Computed values

1. fluorite-type SrCl2 (Fm-3m): revPBE static dielectric constant 10 [experimental value: static permittivity 9.2 (at 3.75 MHz)]
2. orthorhombic antimony selenide: PBE+D3 formation energy -0.3 eV/atom [experimental value: formation enthalpy -127.7 kJ/mol, or -0.2647 eV/atom (298 K)]